Computed values

When a vacancy–P defect pair (VMo–PS) in 2H-molybdenum disulfide [P63/mmc, No. 194] (2H polytype, at the measured lattice, charge -3, C1 but nearly Cs symmetry) is calculated with GGA-PBEsol (remark: the structure may be metastable in r2SCAN), the bond length r(P–S) in the defect centre is 2.087 angstrom.